crystal, system, theory, remark, result
interstitial O near the interface of SiO2 on Si(001) subjected to 1.5% biaxial tensile strain, "5.1 Å into amorphous SiO2 from interface 2, bonded to 1 O + 1 Si at charge 0 and to 2 Si at charge -2", HISS, one site in one model; the defect moves or rebonds away from this site; its depth differs with its charge; the same calculation in HSE06 missed its lab check, transition level above valence band of Si (0/-1) 0.21 eV
Sb on Si's site near the interface of Si4O5N2 on Si(001), "1.2 Å into the amorphous Si4O5N2 from interface 2, at a site bonded to 1 N + 3 O", HISS, one site in one model; not converged with the cell's size; the same calculation in HSE06 missed its lab check, transition level above valence band of Si (+1/0) 1.12 eV
O vacancy near the interface of HfO2/SiO2 on Si(001) (model 2), "located 3.7 Å into the amorphous HfO2 film from interface 3, the second SiO2/HfO2 interface, bonded to 3 Hf atoms", TASK, one site in one model; a lower structure may be missing; the same calculation in HSE06 missed its lab check, transition level above valence band of Si (+2/0) 0.93 eV
Si vacancy containing 2 H atoms close to the interface between HfO2 and the underlying Si(001), "3.1 Å below the upper HfO2/Si(001) interface (interface 1), in the Si", HISS, one site in one model; the passivant doesn't stay bonded at the defect; includes a wider rearrangement of the stack; its rebonding leaves an atom further out short of a bond; its depth differs with its charge; the same calculation in HSE06 missed its lab check, transition level above valence band of Si (+4/0) 0.46 eV